Formula & System & Method & Remark & Result \\
\hline
the reaction RhCp(CO)2* → RhCp(CO)* + CO* on Rh(111) precovered with 1.3 (Cp) per nm² & 1.57 nm² cell & harmonic transition-state theory on optB88-vdW//rev-vdW-DF2 & the same calculation in rev-vdW-DF2 missed its lab check on clean surfaces' barriers; may be too fast, as any rise to the separated fragments isn't counted & log10 of the reaction probability per collision from the gas (300 °C, if the layer doesn't block it) 0.0 \\
Si$_{2}$H$_{6}$* → SiH$_{3}$SiH$_{2}$* + H* on Mo(110) precovered with 2.9 (CH$_{3}$)$_{3}$CN/nm² & 1.75 nm² surface supercell & harmonic transition-state theory on optB88-vdW//rev-vdW-DF2 & the same calculation in rev-vdW-DF2 missed its lab check on clean surfaces' barriers; the saddle is mainly another motion than the bond's breaking & log10 of the reaction probability per collision from the gas (300 °C, if the layer doesn't block it) -2.5 \\
the reaction Ru(PhEt)(chd)* → Ru(chd)* + PhEt* on Ru(0001) precovered with 5.0 H per nm² & 1.59 nm² cell, PhEt: ethylbenzene, chd: 1,3-cyclohexadiene & harmonic transition-state theory on r2SCAN+rVV10//rev-vdW-DF2 & the same calculation in rev-vdW-DF2 missed its lab check on clean surfaces' barriers; the search may have missed a lower arrangement of the layer; the path may rise further; any barrier to entering the layer is left out; only an estimate, as no saddle converged; may be too fast, as any rise to the separated fragments isn't counted & log10 of the reaction probability per collision from the gas (300 °C, if the layer doesn't block it) 0.0 \\
reaction Cu(hfac)2* → Cu(CF3C(O)CC(CF3)O)(hfac)* + H* on Al-terminated θ-CuAl2(001) precovered with 3.8 CH3 per nm² & 1.83 nm² cell, hfac: hexafluoroacetylacetonate & harmonic transition-state theory on rev-vdW-DF2 & this method missed its lab check on clean surfaces' barriers; the surface itself rearranges; the search may have missed a lower arrangement of the layer; may be too fast, as any rise to the separated fragments isn't counted & log10 of the reaction probability per collision from the gas (300 °C, if the layer doesn't block it) 0.0 \\
reaction Si3H8* → SiH3SiH2* + SiH3* on Si-terminated C54-TiSi2(111) precovered with 10.3 Cl per nm² & 1.36 nm² surface supercell & harmonic transition-state theory on rev-vdW-DF2 & this method missed its lab check on clean surfaces' barriers; the layer has a lower arrangement that the search missed; the saddle has no imaginary mode on a rigid slab; the surface itself rearranges; counts from the reactant's rearranged layer; the top may be too high, as its layer is in a higher form than the reactant's; may include a further rebuilding of the surface & log10 of the reaction probability per collision from the gas (300 °C, if the layer doesn't block it) -22.9 \\
the reaction SiClI3* → SiClI2* + I* on Si-terminated hexagonal MoSi2(10-11) & - & harmonic transition-state theory on RPBE//rev-vdW-DF2 & the saddle has no imaginary mode on a rigid slab & log10 of the reaction probability per collision from the gas (300 °C) -11.3 \\